gas-phase dissociative ionization e⁻ + SnMe3(NH2) → SnMe3⁺ + NH2 + 2 e⁻ by B2GP-PLYP-D3(BJ)//ωB97X-D3(BJ) (remark: not checked against measurements) -> reaction threshold energy from thermochemistry at 0 K 9.56 eV
the gas-phase dissociative electron attachment e⁻ + Ta(NH2)3 → Ta(NH2)2⁻ + NH2 by ωB97M-V//ωB97X-D3(BJ) (remark: not checked against measurements) -> reaction threshold energy from thermochemistry at 0 K 4.04 eV
gas-phase dissociative electron attachment e⁻ + ZrCl(OMe)2 → ZrCl(OMe) + OCH3⁻ by B2GP-PLYP-D3(BJ)//ωB97X-D3(BJ) (remark: not checked against measurements; a ground state's spin is unsure) -> reaction threshold energy from thermochemistry at 0 K 3.81 eV
gas-phase ion-pair formation e⁻ + TiCp(OMe) → Ti(OMe)⁺ + Cp⁻ + e⁻ by r2SCAN-D4//ωB97X-D3(BJ) (remark: not checked against measurements) -> reaction threshold energy from thermochemistry at 0 K 8.81 eV